compound & case & method & remark & result \\
\hline
bare (100) face of TiN & reaction RuCp2 → C10H9Ru* + H* (by C-H scission, with the H going to the surface's N; RuCp2 = bis(cyclopentadienyl)ruthenium), in-plane cell area 1.16 nm² & r²SCAN+rVV10 & not checked against measurements & reaction energy before product desorption, relative to the separated reactants -0.08 eV \\
the aqueous cleavage of the Si-Si bond of Si(SiH3)F2-SiH3 (a cluster model of silicon) by HCl & 3 further explicit waters, etchant at 1 mol/L, its parts already together, an alternative to the lowest path found, associative path & ωB97M-V/SMD//B3LYP-D4 & this method missed its lab check; rough, as a constrained structure stands in for a saddle & free energy of activation ΔG$_{act}$ (25 °C, max. rise from reactants or any prior minimum) 120.4 kJ/mol \\